Calculated properties

a free-standing (112) film of 8 cation layers cut from tetragonal (P42/nmc) Hf0.5Zr0.5O2, indexed on a 3.6 × 3.6 × 5.2 Å cell, Hf and Zr in alternate planes, with 5 H2O taken up on each face per 37 Å² cell
functional: r2SCAN+rVV10
remark: this method missed its lab check; it may have no barrier to the lower form; rough, as the bare film leaves this phase; only metastable
ΔE per adsorbed H<sub>2</sub>O with respect to the clean film (negative when adsorption is favored): -1.212 eV

vacuum-separated HfO<sub>2</sub> (100) slab containing 6 cation planes and constructed from the antipolar orthorhombic structure (space group Pbca), indexed in a 10.0 × 5.2 × 5.0 Å basis, double-sided HF adsorption, 2 per side per 26 Å² cell
functional: PBEsol on r2SCAN+rVV10 geometries
remark: not checked against measurements; the bare film is only metastable
ΔE per adsorbed HF with respect to the clean film (negative when adsorption is favored): -2.280 eV

vacuum-separated ZrO<sub>2</sub> (010) slab containing 6 cation planes and constructed from the antipolar orthorhombic structure (space group Pbca), indexed in a 10.1 × 5.3 × 5.1 Å basis, double-sided HF adsorption, 2 per side per 51 Å² cell
functional: r2SCAN on r2SCAN+rVV10 geometries
remark: not checked against measurements; the bare film is only metastable
ΔE per adsorbed HF with respect to the clean film (negative when adsorption is favored): -2.608 eV